Formula, Space group, Theory, Result
rhombohedral MgTi2NH, R3m, DFT (r2SCAN), net magnetic moment μ 0.0 Bohr magnetons per atom
ThCl2, R-3m, r2SCAN+rVV10, theoretical band gap 0.0 eV
rhombohedral Rb4NaBi2, R-3m, hybrid DFT (HSE06), theoretical band gap 0.0 eV
tetragonal Rb3ZrF7, P4/mbm, DFT (r2SCAN), formation energy from the elements -3.5 eV/atom